First-principles data

## SnSiC2 [#160]
LDA results
calculated bandgap energy: 0.95 eV

## SnZnS3 [#156], initial symmetry: Cm (No. 8)
HSE06@PBE results
calculated bandgap energy: 1.40 eV